Computed values

Calculations on the initial uptake of tricarbonyl(trimethylenemethane)ruthenium after the inhibitor 3-hexyne (100 Pa; a layer with a one-molecule gap in each cell wherever it stays) on bare Ru(0001) vs. a-Ta2O5 (4.7 OH/nm²) (precursor partial pressure 10 Pa) with transition-state theory on optB88-vdW//r2SCAN+rVV10 (no better than guessing on published processes) (remark: r2SCAN+rVV10 missed its lab check on sticking probabilities; first steps on ideal surfaces, not a film's selectivity; one patch of a glass that a learned potential made; the limits are for a further step that takes 1 s or no time; the slab has a lower form; this approach missed its lab check on selectivity; uptake on Ru(0001) is rough; uptake on Ta2O5 may be too low) yield a lower bound on log10(r_uptake on Ru(0001) / r_uptake on Ta2O5) at 150 °C of -9.9, a lower bound on log10(r_uptake on Ru(0001) / r_uptake on Ta2O5) at 250 °C of -8.1, a lower bound on log10(r_uptake on Ru(0001) / r_uptake on Ta2O5) at 350 °C of -6.9, an upper estimate of log10 of the uptake rate on Ru(0001) relative to Ta2O5 at 150 °C of -8.0, an upper estimate of log10 of the uptake rate on Ru(0001) relative to Ta2O5 at 250 °C of -4.0 and an upper estimate of log10 of the uptake rate on Ru(0001) relative to Ta2O5 at 350 °C of -2.0.